MS0 predicts that a substitutional Li impurity at the Mg site in Y3Mg4Sr in P4/mmm (substitution level 1/16) (remark: doubtful: it includes the strain energy of another functional's geometry) has a substitutional energy of 0.41 eV.
DFT (r2SCAN) predicts that a substitutional Li impurity at the Al site (site 4 of 4) in Al8Mo3 in C2/m (substitution level 1/24) has a substitutional energy of 1.15 eV.
MS-PBEl predicts that W substituting for Pd in δ-Pd2Al3 in P-3m1 (1 in 18) (remark: doubtful: it includes the strain energy of another functional's geometry) has a substitutional energy of 3.88 eV.
hybrid DFT (HSE06) predicts that a substitutional Pb impurity at the Zr site (site 2 of 2) in Zr2HfSrN4 in R3m (substitution level 1/8) (remark: doubtful: it includes the strain energy of another functional's geometry) has a substitutional energy of 7.08 eV.
PET-OMat-S (machine-learned potential) gives Si substituting for Ru in RuAl2 in I4/mmm (1 in 9) a substitutional energy of 3.61 eV.
r2SCAN-L predicts that a substitutional Se impurity at the P site in In3NP2 in Imm2 (substitution level 1/10) (remark: doubtful: it includes the strain energy of another functional's geometry) has a substitutional energy of -0.28 eV.
DFT (LDA) gives Ge substituting for Sn in α-SnO in P4/nmm (1 in 16) (remark: doubtful: it includes the strain energy of another functional's geometry) a substitutional energy of 0.56 eV.
AM05 gives Au substituting for Pd in PdTe2 in P-3m1 (1 in 9) (remark: doubtful: it includes the strain energy of another functional's geometry) a substitutional energy of 0.85 eV.
DFT (r2SCAN) predicts that a substitutional Fe impurity at the Mn site in MnSrP in P4/nmm (substitution level 1/8) (remark: doubtful) has a substitutional energy of -0.10 eV.
r2SCAN+rVV10 gives a substitutional Zn impurity at the Cd site in Cd4BeTe5 in I-4 (substitution level 1/12) (remark: doubtful: it includes the strain energy of another functional's geometry) a substitutional energy of 0.01 eV.
MACE-MPA-0+D3(BJ) (machine-learned potential) gives Al substituting for Zn in SrZn2P2 in I4/mmm (1 in 10) a substitutional energy of -0.15 eV.
DFT-PBEsol predicts that Sn substituting for In in MgZr4InC2 in P-6m2 (1 in 4) has a substitutional energy of -0.59 eV.
optB88-vdW predicts that a substitutional Re impurity at the Sn site in SnAu5 in R32 (substitution level 1/4) (remark: doubtful: it includes the strain energy of another functional's geometry) has a substitutional energy of 2.45 eV.
r2SCAN+D3(BJ) predicts that a substitutional Li impurity at the Sn site in SnTi3 in Pm-3m (substitution level 1/8) (remark: doubtful: it includes the strain energy of another functional's geometry) has a substitutional energy of 2.50 eV.
r2SCAN+rVV10 gives a substitutional Mg impurity at the Zr site in CdI2-type zirconium ditelluride (substitution level 1/9) a substitutional energy of 2.03 eV.
SevenNet-0 (machine-learned potential) gives Se substituting for Te in TiSnTe4 in I-4 (1 in 32) a substitutional energy of -0.60 eV.
DFT (r2SCAN) gives a substitutional Cr impurity at the Fe site in FeMn3B4 in Pm (substitution level 1/4) a substitutional energy of -0.24 eV.
SevenNet-l3i5+D3(BJ) (machine-learned potential) predicts that a substitutional Ca impurity at the K site in ThNa2K2O4 in C2/m (substitution level 1/6) has a substitutional energy of -1.59 eV.
rVV10 gives Cu substituting for Zn in Mg2SnZnO4 in Pmm2 (1 in 4) a substitutional energy of 1.78 eV.
hybrid DFT (HSE06) gives Hg substituting for Cd in Cd2Zn3O5 in R-3m (1 in 8) (remark: doubtful: it includes the strain energy of another functional's geometry) a substitutional energy of 2.13 eV.
PET-OMat-S (machine-learned potential) gives a substitutional Nb impurity at the Ta site in L12 Ir3Ta (substitution level 1/8) a substitutional energy of 0.39 eV.
r2SCAN+D3(BJ) predicts that a substitutional N impurity at the S site in antimony sulfoiodide (SbSI) in C2/m (substitution level 1/12) (remark: doubtful) has a substitutional energy of 2.70 eV.
hybrid DFT (HSE06) gives Li substituting for Pd in TiPd2 in I4/mmm (1 in 18) a substitutional energy of 0.62 eV.
DFT-PBEsol gives a substitutional Si impurity at the In site (site 7 of 7) in In7NP3As3 in Imm2 (substitution level 1/14) a substitutional energy of 0.53 eV.
AM05 predicts that a substitutional Hg impurity at the Au site in AuPt3Hf4 in Pm (substitution level 1/4) (remark: doubtful: it includes the strain energy of another functional's geometry) has a substitutional energy of 0.59 eV.
DFT-PBEsol gives Cd substituting for Ga in Cr3GaN in R-3m (1 in 7) a substitutional energy of 1.36 eV.
TM predicts that a substitutional W impurity at the Hf site in AlB2-type hafnium diboride (substitution level 1/8) has a substitutional energy of 2.70 eV.
TM predicts that a substitutional Si impurity at the Ge site (5-fold site) in NiLaGe3 in I4mm (substitution level 1/15) (remark: doubtful: it includes the strain energy of another functional's geometry) has a substitutional energy of -0.06 eV.
SOGGA predicts that a substitutional Pb impurity at the Ag site in Ni2AgAsO6 in R3 (substitution level 1/4) (remark: doubtful: it includes the strain energy of another functional's geometry) has a substitutional energy of -1.28 eV.
DFT (r2SCAN) gives a substitutional Sb impurity at the Sn site (next to 3 Ag and 6 Lu) in SnAgLu in P31m (substitution level 1/9) a substitutional energy of -0.20 eV.
GAM gives a substitutional Ru impurity at the Rh site in In2RhLa in Cmcm (substitution level 1/8) (remark: doubtful: it includes the strain energy of another functional's geometry) a substitutional energy of 1.10 eV.
hybrid DFT (HSE06) gives a substitutional Au impurity at the Pt site (site 2 of 4) in Ni3Pt4TiSi8 in Pm (substitution level 1/8) (remark: doubtful: it includes the strain energy of another functional's geometry) a substitutional energy of 2.00 eV.